Calculated properties

Within HSE06 hybrid DFT, AlSbO$_4$ (aluminum antimonate) (Cmm2, No. 35) is found to have a calculated smallest direct gap of 1.35 eV, a mass density of 5.79 g/cc and an E$_{compound}$ − E$_{competing}$ phases of 24 meV/atom.
Within r2SCAN meta-GGA, InTi$_3$N$_2$ (P6$_3$/mmc, No. 194) is found to have a V/N of 12.7 A^3/atom.